DFT results

crystal; space group; system; functional; result
1T-TiSe2; -; under 1.5 GPa; r2SCAN+D3(BJ); volumetric strain -3.847 %
MnZnOTe; P3m1; -2% biaxial strain in the (0001) plane; DFT (PBE); "density of states within about 0.2 eV of the Fermi energy 0.124 states/eV per atom; spin polarisation in the vicinity of the Fermi level 13.98 %; maximum site-projected spin moment 4.422 μ_B; total energy per atom referenced to zero strain 5.059 meV atom⁻¹; mean biaxial stress (tension positive) -1.921 GPa"